First-principles data

CuAlO2 (10-10) [P63/mmc]/BaO (100) [Fm-3m]; r2SCAN+rVV10; ideal work of separation: 0.49 J/m²; smallest cross-interface atomic separation: 1.96 Å; dipole-induced potential shift at the interface: 1.03 eV
Fm-3m TiC(100) on I41/amd YSi2(001); r2SCAN+rVV10; ideal work of separation: 2.25 J/m²; smallest cross-interface atomic separation: 1.81 Å; Φ(film) − Φ(substrate): 0.12 eV
Ti4O5 (001) [I4/m]/NbN (100) [Fm-3m]; r2SCAN+rVV10; ideal work of separation: 1.77 J/m²; smallest cross-interface atomic separation: 2.05 Å; Φ(film) − Φ(substrate): -1.16 eV
Im-3m Cr(100) on P4/mmm TiAlN2(001) [rock salt (100)]; r2SCAN+rVV10; ideal work of separation: 4.86 J/m²; smallest cross-interface atomic separation: 2.05 Å; Φ(film) − Φ(substrate): 2.17 eV
GeTe (110) [Fm-3m]/CuAlS2 (110) [I-42d]; r2SCAN+rVV10; ideal work of separation: 0.43 J/m²; smallest cross-interface atomic separation: 2.49 Å; dipole-induced potential shift at the interface: -0.58 eV
Cmcm Y3Ge4(001) on Fm-3m ZrB12(100); r2SCAN+rVV10; ideal work of separation: 2.60 J/m²; smallest cross-interface atomic separation: 2.05 Å; Φ(film) − Φ(substrate): -0.83 eV
LiNbO2 (0001) [P63/mmc]/MgAl2O4 (111) [Fd-3m]; r2SCAN+rVV10; ideal work of separation: 3.52 J/m²; smallest cross-interface atomic separation: 1.73 Å; dipole-induced potential shift at the interface: -0.65 eV
W2C (101) [Pbcn]/Cs2SnCl6 (111) [Fm-3m]; r2SCAN+rVV10 (remark: this method failed a lab check: work of separation); ideal work of separation: 1.75 J/m²
Y (0001) coating on Ti-terminated Ti5Si3 (10−11) (Mn5Si3 structure); r2SCAN+rVV10; ideal work of separation: 2.93 J/m²; work of adhesion (lesser of the work of separation and twice the metal surface energy): 2.42 J/m²; equilibrium contact angle: 0 °; interfacial distance: 1.90 Å
Mo5Si3 (101) [I4/mcm]/Nb3B2 (100) [P4/mbm]; r2SCAN+rVV10; ideal work of separation: 5.06 J/m²; smallest cross-interface atomic separation: 2.02 Å; Φ(film) − Φ(substrate): 0.72 eV
CrN (100) [Fm-3m]/ScPO4 (110) [I41/amd]; r2SCAN+rVV10; ideal work of separation: 0.88 J/m²; smallest cross-interface atomic separation: 2.12 Å; dipole-induced potential shift at the interface: -0.40 eV
MnIr (101) [P4/mmm]/WC (10-10) [P-6m2]; r2SCAN+rVV10; ideal work of separation: 4.97 J/m²; smallest cross-interface atomic separation: 1.99 Å; Φ(film) − Φ(substrate): -0.53 eV
Ti3Al (0001) [P63/mmc]/Ti3SiC2 (0001) [P63/mmc]; r2SCAN+rVV10; ideal work of separation: 4.29 J/m²; smallest cross-interface atomic separation: 2.40 Å; Φ(film) − Φ(substrate): -0.48 eV
Cd(0001) on Li2CO3(001) (zabuyelite structure); r2SCAN+rVV10 (remark: this method failed a lab check: a work of adhesion's change between two substrates); ideal work of separation: 0.33 J/m²; work of adhesion (lesser of the work of separation and twice the metal surface energy): 0.33 J/m²; equilibrium contact angle: 107 °
V5Si3 (110) [I4/mcm]/MoO2 (100) [P42/mnm]; r2SCAN+rVV10; ideal work of separation: 3.22 J/m²; smallest cross-interface atomic separation: 1.78 Å; Φ(film) − Φ(substrate): -2.14 eV
PdCoO2 (0001) [R-3m]/CdAs2O6 (10-12) [P-31m]; r2SCAN+rVV10 (remark: this method failed a lab check: work of separation); ideal work of separation: 2.33 J/m²
AuSn (10-11) [P63/mmc]/Ni2In3 (01-11) [P-3m1]; r2SCAN+rVV10; ideal work of separation: 2.37 J/m²; smallest cross-interface atomic separation: 2.61 Å; Φ(film) − Φ(substrate): 0.34 eV
Nb4AlC3 (0001) [P63/mmc]/Ca (100) [Fm-3m]; r2SCAN+rVV10; ideal work of separation: 1.90 J/m²; smallest cross-interface atomic separation: 3.19 Å; Φ(film) − Φ(substrate): 1.73 eV
C2/m Ni3Sn4(001) on P21/m ZrS3(001); r2SCAN+rVV10 (remark: this method failed a lab check: work of separation); ideal work of separation: 0.73 J/m²
BaAl2Te4 (100) [P4/nbm]/MgAl2C2 (10-11) [P-3m1]; r2SCAN+rVV10; ideal work of separation: 0.32 J/m²; smallest cross-interface atomic separation: 2.81 Å; dipole-induced potential shift at the interface: -0.09 eV
Hf (10-10) [P63/mmc]/LaSb (100) [Fm-3m]; r2SCAN+rVV10; ideal work of separation: 2.07 J/m²; smallest cross-interface atomic separation: 3.00 Å; Φ(film) − Φ(substrate): 0.09 eV
Ca2AsI (10-14) [R-3m]/NaF (100) [Fm-3m]; r2SCAN+rVV10; ideal work of separation: 0.49 J/m²; smallest cross-interface atomic separation: 2.33 Å; dipole-induced potential shift at the interface: 1.76 eV
Pnma YAlO3(001) on C2/c Bi2Se3O10(100); r2SCAN+rVV10; ideal work of separation: 0.85 J/m²; smallest cross-interface atomic separation: 1.80 Å; dipole-induced potential shift at the interface: -1.27 eV
Ir (001) coating on TiO2-terminated BaTiO3 (001) (cubic perovskite structure); r2SCAN+rVV10 (remark: this method failed a lab check: a work of adhesion's change between two substrates); ideal work of separation: 1.88 J/m²; work of adhesion (lesser of the work of separation and twice the metal surface energy): 1.88 J/m²; equilibrium contact angle: 118 °
Sc (0001) coating on Sn-terminated Zr2SnC (0001) (211 MAX structure); r2SCAN+rVV10 (remark: this method failed its lab check); ideal work of separation: 3.20 J/m²; work of adhesion (lesser of the work of separation and twice the metal surface energy): 3.00 J/m²; equilibrium contact angle: 0 °
W (100) [Im-3m]/HfSiS (001) [P4/nmm]; r2SCAN+rVV10; ideal work of separation: 2.54 J/m²; smallest cross-interface atomic separation: 2.33 Å; Φ(film) − Φ(substrate): -0.37 eV
YSb (100) [Fm-3m]/SrCuAs (10-10) [P63/mmc]; r2SCAN+rVV10 (remark: this method failed a lab check: work of separation); ideal work of separation: 1.25 J/m²
Tl (0001) coating on B2O3 (01−11) (trigonal boria structure); r2SCAN+rVV10 (remark: this method failed a lab check: a work of adhesion's change between two substrates); ideal work of separation: 0.28 J/m²; work of adhesion (lesser of the work of separation and twice the metal surface energy): 0.28 J/m²; equilibrium contact angle: 114 °
Co (0001) coating on La2O3 (0001) (A-type sesquioxide structure); r2SCAN+rVV10 (remark: this method failed a lab check: a work of adhesion's change between two substrates); ideal work of separation: 1.23 J/m²; work of adhesion (lesser of the work of separation and twice the metal surface energy): 1.23 J/m²; equilibrium contact angle: 121 °
ZrRh3 (100) [Pm-3m]/Mg3NF3 (100) [Pm-3m]; r2SCAN+rVV10 (remark: this method failed a lab check: work of separation); ideal work of separation: 1.51 J/m²
Y3TaO7 (110) [C2221]/SrMg2N2 (0001) [P-3m1]; r2SCAN+rVV10; ideal work of separation: 1.68 J/m²; smallest cross-interface atomic separation: 1.93 Å; dipole-induced potential shift at the interface: 0.71 eV
CdS (11-20) [P63mc]/Cu2ZnSiTe4 (110) [I-42m]; r2SCAN+rVV10; ideal work of separation: 0.43 J/m²; smallest cross-interface atomic separation: 2.19 Å; dipole-induced potential shift at the interface: 0.25 eV